| Crystal | Symmetry | System | Functional | Remark | Result |
|---|---|---|---|---|---|
| hexagonal TaTiC$_2$ | P6$_3$/mmc, hexagonal | hydrogen interstitial defect ($\mathrm{H_{i}}$) | DFT-r2SCAN | in a cell of 24 atoms | single-atom hydrogen binding energy in the host -0.68 eV; change in cell volume induced by one extra hydrogen atom 2.4 Å^3 |
| cubic GaNi$_2$Si$_3$ | Pn$\bar{3}$m, cubic | hydrogen interstitial defect ($\mathrm{H_{i}}$) | DFT-r2SCAN | in a cell of 12 atoms | single-atom hydrogen binding energy in the host -1.46 eV; change in cell volume induced by one extra hydrogen atom 4.1 Å^3 |
| orthorhombic Zr$_7$N$_8$ | Fmm2, orthorhombic | hydrogen interstitial defect ($\mathrm{H_{i}}$) | DFT-r2SCAN | - | single-atom hydrogen binding energy in the host 1.11 eV; change in cell volume induced by one extra hydrogen atom -0.5 Å^3; change in total magnetic moment of the cell on adding one H atom 0.00 μB |
| tetragonal VTa$_4$C$_5$ | I4/m, tetragonal | hydrogen interstitial defect ($\mathrm{H_{i}}$) | revTPSS | in a cell of 20 atoms | single-atom hydrogen binding energy in the host -1.66 eV; change in cell volume induced by one extra hydrogen atom 3.8 Å^3 |
| Y3NiPd | Pnnm | interstitial H | DFT-r2SCAN | - | single-atom hydrogen binding energy in the host 1.08 eV; change in cell volume induced by one extra hydrogen atom 4.0 Å^3; change in total magnetic moment of the cell on adding one H atom -0.90 μB |
| triclinic Al$_4$BeB$_2$O$_{10}$ | P$\bar{1}$, triclinic | hydrogen interstitial defect ($\mathrm{H_{i}}$) | DFT-r2SCAN | - | single-atom hydrogen binding energy in the host -3.94 eV; change in cell volume induced by one extra hydrogen atom 3.3 Å^3; change in total magnetic moment of the cell on adding one H atom 1 μB |
| cubic ZrSc$_3$C$_3$ | I4$_1$32, cubic | hydrogen interstitial defect ($\mathrm{H_{i}}$) | DFT-r2SCAN | - | single-atom hydrogen binding energy in the host 1.32 eV; change in cell volume induced by one extra hydrogen atom -2.3 Å^3; change in total magnetic moment of the cell on adding one H atom -0.99 μB |
| Sc10V10C19 | R-3m | interstitial H | DFT-r2SCAN | - | single-atom hydrogen binding energy in the host 1.09 eV; change in cell volume induced by one extra hydrogen atom -0.6 Å^3; change in total magnetic moment of the cell on adding one H atom 0.00 μB |
| tetragonal Sn$_2$Pd | P4/mbm, tetragonal | hydrogen interstitial defect ($\mathrm{H_{i}}$) | DFT-r2SCAN | - | single-atom hydrogen binding energy in the host -0.84 eV; change in cell volume induced by one extra hydrogen atom 9.1 Å^3; change in total magnetic moment of the cell on adding one H atom 0.00 μB |
| orthorhombic Pt$_3$Ge$_2$ | Cmcm, orthorhombic | hydrogen interstitial defect ($\mathrm{H_{i}}$) | DFT-r2SCAN | - | single-atom hydrogen binding energy in the host -0.55 eV; change in cell volume induced by one extra hydrogen atom -0.1 Å^3; change in total magnetic moment of the cell on adding one H atom 0.00 μB |
| tetragonal AuPd$_2$Lu$_5$ | P4/ncc, tetragonal | hydrogen interstitial defect ($\mathrm{H_{i}}$) | DFT-r2SCAN | - | single-atom hydrogen binding energy in the host 1.22 eV; change in cell volume induced by one extra hydrogen atom 0.2 Å^3; change in total magnetic moment of the cell on adding one H atom 0.00 μB |
| Zr6Nb2C7 | P4332 | interstitial H | DFT-r2SCAN | - | single-atom hydrogen binding energy in the host 0.89 eV; change in cell volume induced by one extra hydrogen atom -0.2 Å^3; change in total magnetic moment of the cell on adding one H atom 0.00 μB |
| Mo19FeSi40 | C222 | interstitial H | DFT-r2SCAN | - | single-atom hydrogen binding energy in the host -1.45 eV; change in cell volume induced by one extra hydrogen atom 4.2 Å^3; change in total magnetic moment of the cell on adding one H atom 0.87 μB |
| orthorhombic Nb$_3$B$_4$ | Immm, orthorhombic | hydrogen interstitial defect ($\mathrm{H_{i}}$) | DFT-r2SCAN | in a cell of 28 atoms | single-atom hydrogen binding energy in the host -0.79 eV; change in cell volume induced by one extra hydrogen atom 2.2 Å^3 |
| hexagonal Bi$_2$Pd$_{15}$La$_3$ | P6$_3$/mmc, hexagonal | hydrogen interstitial defect ($\mathrm{H_{i}}$) | DFT-r2SCAN | - | single-atom hydrogen binding energy in the host 0.50 eV; change in cell volume induced by one extra hydrogen atom 3.6 Å^3; change in total magnetic moment of the cell on adding one H atom 0.00 μB |
| rocksaline WMgN$_2$ | - | hydrogen interstitial defect ($\mathrm{H_{i}}$) | DFT-r2SCAN | may include the filling of a band | single-atom hydrogen binding energy in the host -3.21 eV |
| rhombohedral Zn$_4$Mg$_{16}$Nd$_3$Ca$_3$Li$_3$ | R3m, rhombohedral | hydrogen interstitial defect ($\mathrm{H_{i}}$) | DFT-r2SCAN | in a cell of 29 atoms | single-atom hydrogen binding energy in the host 0.93 eV; change in cell volume induced by one extra hydrogen atom 1.2 Å^3 |
| monoclinic Al$_2$BeSiN$_4$ | Pc, monoclinic | hydrogen interstitial defect ($\mathrm{H_{i}}$) | DFT-r2SCAN | - | single-atom hydrogen binding energy in the host -3.16 eV; change in cell volume induced by one extra hydrogen atom 2.6 Å^3; change in total magnetic moment of the cell on adding one H atom 1 μB |
| YCo3Ga2 | Cmmm | interstitial H | DFT-r2SCAN | - | single-atom hydrogen binding energy in the host -0.12 eV; change in cell volume induced by one extra hydrogen atom 1.1 Å^3; change in total magnetic moment of the cell on adding one H atom 1.11 μB; net magnetic moment reduction caused by one added H atom -1.11 μB |
| SrLaPt2 | Amm2 | interstitial H | DFT-r2SCAN | - | single-atom hydrogen binding energy in the host 0.29 eV; change in cell volume induced by one extra hydrogen atom 6.4 Å^3; change in total magnetic moment of the cell on adding one H atom 0.00 μB |
| InAl(BO3)2 | R-3 | interstitial H | DFT-r2SCAN | - | single-atom hydrogen binding energy in the host -2.90 eV; change in cell volume induced by one extra hydrogen atom 12.3 Å^3; change in total magnetic moment of the cell on adding one H atom 1 μB |
| monoclinic NiCo$_3$As$_8$ | Cm, monoclinic | hydrogen interstitial defect ($\mathrm{H_{i}}$) | DFT-r2SCAN | in a cell of 12 atoms | single-atom hydrogen binding energy in the host -0.69 eV; change in cell volume induced by one extra hydrogen atom 5.5 Å^3 |
| CaSc7In8Te16 | C2/m | interstitial H | r²SCAN+rVV10 | - | single-atom hydrogen binding energy in the host -0.74 eV; change in cell volume induced by one extra hydrogen atom -5.1 Å^3; change in total magnetic moment of the cell on adding one H atom 0.00 μB |
| Ba6Pd3Au | P21/m | interstitial H | DFT-r2SCAN | - | single-atom hydrogen binding energy in the host 0.52 eV; change in cell volume induced by one extra hydrogen atom 18.5 Å^3; change in total magnetic moment of the cell on adding one H atom 0.00 μB |